* W(110) (clean surface), reaction HfCp(NMe2)3 → Hf(C5H5)(NMe2)2* + NMe2* (HfCp(NMe2)3 = (cyclopentadienyl)tris(dimethylamido)hafnium) at a full inhibitor layer of butylamine (bound by BuNH2 → C4H10N* + ½ H2; 6.1 per nm²), cell footprint 1.48 nm², gas pressure set to 10 Pa: transition-state theory on rev-vdW-DF2//r2SCAN+rVV10 (remark: not checked against measurements; a surface atom is drawn up, over an unknown barrier; from a constrained structure, not a true saddle; the final products' energy is unknown; with estimated vibrations) common logarithm of the net per-site reaction rate in s⁻¹ at 150 °C, competition from other reactions ignored -130.2, common logarithm of the net per-site reaction rate in s⁻¹ at 250 °C, competition from other reactions ignored -106.7, common logarithm of the net per-site reaction rate in s⁻¹ at 350 °C, competition from other reactions ignored -90.7
* aqueous reaction of H3PO4 with the Si model cluster SiH3-SiH3 that cleaves its Si–Si bond, direct mechanism with no adduct intermediate, 3 additional explicit waters, etchant concentration 1 mol/L: PBE0-D3(BJ)/SMD//B3LYP-D4 (remark: this method missed its lab check) free energy of activation ΔG_act (25 °C, max. rise from reactants or any prior minimum) 129.9 kJ mol⁻¹, log10 of the Eyring rate constant per bond (s⁻¹) at 25 °C and 1 M etchant -10.0
* monoclinic HfO2 in P21/c, missing oxygen atom adjacent to fluorine at the oxygen position (v_{O}–F_{O}), charge 0, spin 1/2, on the O site with 4 Hf at a mean 2.20 Å and the O site with 3 Hf at a mean 2.08 Å, about C1 symmetry, nucleus: Hf with 6 O at 2.03 to 2.28 Å, 3.28 Å from the atom with the most spin: r2SCAN on HSE06 geometries (remark: hardly checked against measurements for such a metal; the orbital term is left out, and may be large; the isotropic part lacks core polarization) ¹⁷⁷Hf Fermi contact hyperfine interaction -9.04 MHz, b(¹⁷⁷Hf) in A∥ = a + 2b -2.59 MHz
* an isolated pair of neutral Si and Rb atoms, lowest electronic state found, head-on collision, by centre-of-mass energy: scalar-relativistic PBE0 (remark: not checked against measurements) distance of closest approach at 1 eV 2.218 Å, distance of closest approach at 3 eV 1.967 Å, distance of closest approach at 10 eV 1.639 Å, distance of closest approach at 30 eV 1.346 Å, distance of closest approach at 100 eV 1.031 Å, distance of closest approach at 300 eV 0.744 Å
* (001) surface of CuCl2, reaction CuBr2* → Cu vacancy + CuBr2(g) at a top Cu atom (originally bonded to 4 Cl), 1.67 nm^2 surface supercell: HSE06-D3(BJ)//r2SCAN+rVV10 (remark: not checked against measurements; a lower magnetic state may exist; its electronic state is in doubt) desorption energy (E_des) of the etch product 3.65 eV
* isolated Ti atom on bare Si(100) with tilted surface dimers in p(2×2) order: transition-state theory on PBEsol with r2SCAN+rVV10's prefactor (remark: the same calculation in r2SCAN+rVV10 missed its lab check on barriers; assumes that the spin changes freely along the path) hop frequency per pathway in the easiest direction at 25 °C 3.2e-18 s⁻¹, hop frequency per pathway in the easiest direction at 100 °C 4.3e-12 s⁻¹, hop frequency per pathway in the easiest direction at 250 °C 4.1e-05 s⁻¹, hop frequency per pathway in the easiest direction at 400 °C 0.31 s⁻¹
* atomic N adsorbed on bare TiN(111), ending in Ti, coverage 1.08 per nm²: vdW-DF2 shortest N-Ti bond length between adsorbate and surface 1.96 Å
* gas-phase reaction V(OtBu)4 + NH3 → V(NH2)(OtBu)3 + tBuOH: PBE0-D3(BJ) (remark: not checked against measurements; the barrier from the reactants' complex may be much higher) ΔH^‡ at 298 K for one step, referenced to isolated reactants 76.8 kJ mol⁻¹, entropy of activation at 298 K and 1 bar (elementary step, from separated reactants) -159 J/(mol K)
* GaP in F-43m, inclusion of four hexagonally stacked layers on (111), both faces together, repeated every 50 Å: HSE06 on r2SCAN geometries (remark: not checked against measurements; a shift away from the gap comes only from the repetition) theoretical band-gap shrinkage 0.043 eV, valence band maximum relative to that of the perfect crystal 0.051 eV, conduction band offset relative to the perfect crystal (positive upward) 0.008 eV
* C14 Be2Mo in P63/mmc, r2SCAN-relaxed structure: DFT (PBEsol) areal ballistic conductance for transport normal to the (0001) plane 0.609 ×10¹⁵ S/m², areal ballistic conductance for transport normal to the (10-10) plane 0.448 ×10¹⁵ S/m², areal ballistic conductance for transport normal to the (11-20) plane 0.454 ×10¹⁵ S/m², areal ballistic conductance for transport normal to the (10-11) plane 0.485 ×10¹⁵ S/m²
* SiC in P63mc, B on C's site at the quadruple Shockley stacking fault (4,4) on (0001), 4H polytype, Zhdanov numbers counted towards the Si face, charge -1, relative to its cubic site in the bulk on the polar fault's lower-energy side: r2SCAN (VASP) (remark: not checked against measurements; uncertain by about 0.01 eV from the potential step across the fault) site energy at 0.9 Å from the fault center toward the cation face (hexagonal stacking) 0.203 eV, site energy at 1.6 Å from the fault center toward the anion face (cubic stacking) 0.132 eV, site energy at 3.5 Å from the fault center toward the cation face (cubic stacking) 0.159 eV, site energy at 4.1 Å from the fault center toward the anion face (cubic stacking) 0.228 eV, relative energy of the site in a hexagonally stacked layer 14.2 Å from the fault centre towards the anion-terminated face 0.329 eV
* F⁻-mediated splitting of SiH2(GeH3)-GeH3 (SiGe model cluster) at its Si–Ge bond under aqueous conditions, with 3 extra explicit water molecules and 1 M etchant, via an associative route: PBE0-D3(BJ)/SMD//B3LYP-D4 (remark: this method missed its lab check) ΔG(separated reactants → reactant complex) at 25 °C 34.1 kJ mol⁻¹, activation free energy from the separated reactants to the first transition state (Si–F bond formation) at 25 °C 60.5 kJ mol⁻¹, free-energy difference at 25 °C (first intermediate, an adduct, minus separated reactants) 52.8 kJ mol⁻¹, ΔG of the second intermediate vs. separated reactants (bond broken, new group bound to the center, 25 °C) 78.2 kJ mol⁻¹, INT3 free energy at 25 °C referenced to infinitely separated reactants (after bond scission, with a new group on the reaction center) 77.3 kJ mol⁻¹, ΔG_TS4 relative to the sum of the isolated reactants (H transfer, T = 25 °C) 87.0 kJ mol⁻¹